Computed values

compound	case	functional	result
gaseous PCl2(OMe)	-	PBE0-D3(BJ)	dipole moment 1.97 D; HOMO energy -8.01 eV; calculated HOMO-LUMO gap 7.06 eV; zero-point energy 121.9 kJ/mol; standard entropy at 298 K 347 J/(mol K); harmonic wavenumber of the strongest infrared band 1099 cm-1
gaseous BHBr2	-	PBE0-D3(BJ)	dipole moment 0.33 D; HOMO energy -8.51 eV; calculated HOMO-LUMO gap 6.48 eV; zero-point energy 36.2 kJ/mol; standard entropy at 298 K 291 J/(mol K); harmonic wavenumber of the strongest infrared band 1037 cm-1
gaseous W(SiH2ClO)Cl5	-	ωB97X-D3(BJ)	dipole moment 2.64 D
gaseous BH2(NEtMe)	name: (ethylmethylamino)borane	ωB97M-V without VV10//ωB97X-D3(BJ)	dipole moment 2.01 D
gaseous C16H41N3Si3 (SMILES CC(C)N=C(N(C(C)C)[Si](C)(C)C)N([Si](C)(C)C)[Si](C)(C)C)	from the crystal with space group P-1, 2 formula units per primitive cell	rev-vdW-DF2	dipole moment 2.20 D; mean Si-N bond length 1.783 Å; mean Si-C bond length 1.883 Å
gaseous ReO2Me	name: methyldioxorhenium	ωB97M-V without VV10//ωB97X-D3(BJ)	dipole moment 3.92 D
gaseous TiMe(OMe)3	-	PBE0-D3(BJ)	dipole moment 1.94 D; HOMO energy -7.22 eV; calculated HOMO-LUMO gap 6.71 eV; zero-point energy 419.6 kJ/mol; standard entropy at 298 K 493 J/(mol K); harmonic wavenumber of the strongest infrared band 1204 cm-1
gaseous FNO2	name: nitryl fluoride	ωB97M-V without VV10//ωB97X-D3(BJ)	dipole moment 0.25 D